formula & space group & method & result \\
\hline
Ag2 Cl8 K1 Mn1 & P1̄ & r²SCAN+U+rVV10 & electron mass (at 20° from [1−1−1]) 0.50 m_e; electron mass (at 4° from [111]) 14 m_e \\
Ba3 Ga2 N4 & C2/c & r²SCAN & electron mass (at 5° from the normal to the bc plane) 0.69 m_e; electron mass (at 5° from c) 1.1 m_e; electron mass (along b) 1.8 m_e \\
Cl6 H1 W1 & P1̄ & r²SCAN+U+rVV10 & electron mass (at 3° from [1−10]) 1.4 m_e; electron mass (at 13° from the normal to the ab plane) 9.6 m_e; electron mass (at 7° from [111]) 13 m_e \\
Ag2Mg3Cl8 & C2/m & r²SCAN & electron mass (at 2° from [10−1]) 0.39 m_e; electron mass (along b) 0.42 m_e; electron mass (at 22° from the normal to the ab plane) 0.43 m_e \\
Cs3Na3CdCl8 & R-3m & r²SCAN+rVV10 & electron mass (in the ab plane) 0.51 m_e; electron mass (along c) 0.55 m_e \\
In2TiCl5 & Cm & r²SCAN+U+rVV10 & electron mass (at 6° from c) 4.1 m_e; electron mass (at 6° from the normal to the bc plane) 10 m_e; electron mass (along b) 11 m_e \\
Cd1 K2 Np1 Se4 & P2/m & r²SCAN+rVV10 & electron mass (along b) 4.9 m_e \\
Cl6 Li2 Pb1 Sn1 & R3 & r²SCAN+rVV10 & electron mass (in the ab plane) 1.5 m_e; electron mass (along c) 0.97 m_e \\
hafnium(IV) nitride (Hf₃N₄) & C2/m & r²SCAN & electron mass (along b) 0.30 m_e; electron mass (at 7° from the normal to the bc plane) 0.82 m_e; electron mass (at 7° from c) 2.0 m_e \\
Rb2HgNp3O12 & C2/m & r²SCAN & electron mass (along b) 22 m_e \\
Rb2 S6 Sc2 Ti1 & C2/m & r²SCAN+rVV10 & electron mass (along b) 1.0 m_e; electron mass (at 5° from a) 1.3 m_e; electron mass (at 5° from the normal to the ab plane) 4.8 m_e \\
BrF₄·2HF & Pc & r²SCAN+rVV10 & electron mass (along a) 7.2 m_e \\